We ran HSE06-D3(BJ)//r2SCAN+rVV10 on the reaction O-[C4H12NSi]* + Mo(NtBu)2(NMe2)2 → O-Mo(NtBu)2(NMe2)* + [C4H12NSi]NMe2 (Mo(NtBu)2(NMe2)2 = bis(tert-butylimido)bis(dimethylamido)molybdenum) at a full inhibitor layer of bis(dimethylamino)dimethylsilane (bound by SiMe2(NMe2)2 + H* → SiC4H12N* + C2H7N; 1.8 per nm²), less one molecule per cell, on OH-terminated amorphous Al2O3 (7.2 OH nm⁻²) (1.11 nm² periodic slab model) (remark: not checked against measurements; one patch of a glass that a learned potential made; other bonds change too; the slab has a lower form) and found that its reaction energy (from the separated reactants to the adsorbed products) is 0.06 eV and its reaction energy (from the separated reactants to the separated products) is 0.17 eV.